r2SCAN run on Ba2YFe3O8(001) slab (space group P4/mmm) (remark: may be polar) finished: surface energy σ = 1.2 J m⁻²
r2SCAN run on Rh2InSi (space group Pnma), (110) surface finished: surface energy σ = 1.3 J m⁻²
PBEsol run on Zr2PbC MAX phase(10-11) slab finished: surface energy σ = 1.8 J m⁻²
r2SCAN run on MoCoAs (space group Pnma), (112) surface finished: surface energy σ = 1.5 J m⁻²
r2SCAN run on HfCu4Si2 (space group P42/mnm), (221) surface finished: surface energy σ = 1.7 J m⁻²
r2SCAN run on CeCuIn(21-31) slab (space group P-62m) finished: surface energy σ = 1.1 J m⁻²
r2SCAN run on CuGe2P3(13-1) slab (space group Cc) (remark: may be polar) finished: surface energy σ = 0.9 J m⁻²
r2SCAN+rVV10 run on BaMg2P2 (space group P-3m1), (10-12) surface finished: surface energy σ = 0.8 J m⁻²
r2SCAN run on Th2TiAl3(0001) slab (space group R-3m) finished: surface energy σ = 1.6 J m⁻²
r2SCAN run on Mg2NiH4 (space group C2/c), (111) surface, no spin finished: surface energy σ = 0.6 J m⁻²
r2SCAN+rVV10 run on gunningite (ZnSO4·H2O), (11-1) surface plane finished: surface energy σ = 0.7 J m⁻²
r2SCAN run on double perovskite Sr2ZnMoO6(110) slab (space group I4/m) finished: surface energy σ = 1.1 J m⁻²
r2SCAN run on Ti2Ta3W (space group P-1), (101) surface finished: surface energy σ = 2.7 J m⁻²
r2SCAN+rVV10 run on Cd4TeS3(120) slab (space group Pmn2_1) finished: surface energy σ = 0.5 J m⁻²
r2SCAN+rVV10 run on MoGa2(311) slab (space group Fddd) finished: surface energy σ = 1.9 J m⁻²
r2SCAN+rVV10 run on Y2Se3(012) slab (space group Fddd) finished: surface energy σ = 0.7 J m⁻²
r2SCAN run on BaAg2SiS4(011) slab (space group I222) finished: surface energy σ = 0.5 J m⁻²
r2SCAN run on RbLiMoO4(11-1) slab (space group Cc) (remark: may be polar) finished: surface energy σ = 0.5 J m⁻²
r2SCAN run on SiBCNH3Cl5(010) slab (space group P2_1/m) finished: surface energy σ = 0.0 J m⁻²
PBEsol run on BaLu2Te4(101) slab (space group Pnma) finished: surface energy σ = 0.6 J m⁻²
r2SCAN run on Zr5TiN6(11-20) slab (space group P6_3/mcm) finished: surface energy σ = 2.0 J m⁻²
r2SCAN run on V5Si3N(21-32) slab (space group P6_3/mcm) finished: surface energy σ = 2.5 J m⁻²
r2SCAN run on Y2TeS (space group R3m), (10-14) surface finished: surface energy σ = 0.9 J m⁻²
r2SCAN+rVV10 run on Tl2MnSnTe4(100) slab (space group I-42m) finished: surface energy σ = 0.3 J m⁻²